DFT results

- ZrN in Fm-3m, no. 225, (111) biaxial tension, equal in-plane strains, zero out-of-plane normal stress: DFT-r2SCAN (remark: past the first instability in r2SCAN) separation of the zirconium–nitrogen neighbours most extended by the load when biaxially strained by 12% 2.424 angstrom, separation of the zirconium–nitrogen neighbours most extended by the load when biaxially strained by 14% 2.447 angstrom, separation of the zirconium–nitrogen neighbours most extended by the load when biaxially strained by 16% 2.468 angstrom, separation of the zirconium–nitrogen neighbours most extended by the load when biaxially strained by 17.2% 2.479 angstrom, separation of the zirconium–nitrogen neighbours most extended by the load when biaxially strained by 18% 2.485 angstrom, separation of the zirconium–nitrogen neighbours most extended by the load when biaxially strained by 19% 2.488 angstrom